formula	method	ΔE_f relative to the binaries [meV per atom]
system GaInAs2	GGA-PBEsol	20.0